DFT results

| formula | case | method | remark | lower limit of log10 of the uptake rate on Mo(110) over that on SiO2 (150 °C) | lower limit of log10 of the uptake rate on Mo(110) over that on SiO2 (250 °C) | upper limit of log10 of the uptake rate on Mo(110) over that on SiO2 (150 °C) | upper limit of log10 of the uptake rate on Mo(110) over that on SiO2 (250 °C) |
|---|---|---|---|---|---|---|---|
| bare molybdenum(110) versus amorphous SiO₂, OH coverage 4.1 nm⁻² | initial uptake of bis(cyclopentadienyl)dihydridomolybdenum after the inhibitor aniline (100 Pa; a layer with a one-molecule gap in each cell wherever it stays), at 10 Pa precursor | transition-state theory on r²SCAN+rVV10 (no better than guessing on published processes) | this method missed its lab check on sticking probabilities; first steps on ideal surfaces, not a film's selectivity; one patch of a glass that a learned potential made; the limits are for a further step that takes 1 s or no time; the slab has a lower form; this approach missed its lab check on selectivity; uptake on Mo(110) may be too high; uptake on SiO2 may be too high | 0.0 | 4.7 | 7.5 | 6.9 |